Calculated properties

With PET-MAD-S 1.6 (machine-learned potential), we obtain for Al2InGaTe4 in I222 (remark: doubtful: the cell and its end members may not have kept one structure) an energy of mixing from In3GaTe4 and Al3GaTe4 in the I-42m structure of -59.30 meV/atom.
Calculations on GaIn2AlTe4 in I222 with PET-MAD-S 1.6 (machine-learned potential) (remark: doubtful: the cell and its end members may not have kept one structure) yield an energy of mixing from In3GaTe4 and Al3GaTe4 in the I-42m structure of 65.76 meV/atom.